TlZn2Ta [#123] / DFT (PBEsol) / formation energy 0.22 eV per atom
CuLiSr2P2 [#25], superlattice period 2 + 2 / DFT (PBEsol) / formation energy -0.87 eV per atom
CoRuMo [#194] / RPA@r2SCAN / formation energy 0.05 eV per atom
Y2CSe [R3m] / PET-OMat-S+D3(BJ) (machine-learned potential) / formation energy -1.21 eV per atom
ordered Cr2Al0.5Ga0.5 [#123], superlattice period 1 + 1 / AM05 / formation energy -0.10 eV per atom
Cr2CN [#12], superlattice period 2 + 2 / RPA@r2SCAN / formation energy -0.28 eV per atom
AlPd2Nb [#194] / PET-OMAD-S (machine-learned potential) / formation energy -0.51 eV per atom
HgMgCd4Se4Te2 [#25], superlattice period 1 + 1 / PET-MAD-S 1.6 (machine-learned potential) / formation energy -0.72 eV per atom
BiAl3Te2 [#139] / BEEF-vdW (remark: doubtful: it includes the strain energy of another functional's geometry) / formation energy -0.02 eV per atom
Cs5KSbAs [P3m1], 2 + 2 superlattice / PET-OMat-S (machine-learned potential) / formation energy -0.33 eV per atom
ScLuNAs [#10], superlattice period 1 + 1 / HSE06 hybrid DFT (remark: doubtful: it includes the strain energy of another functional's geometry) / formation energy -1.55 eV per atom
GaPtSi [#129] / DFT (PBEsol) / formation energy -0.58 eV per atom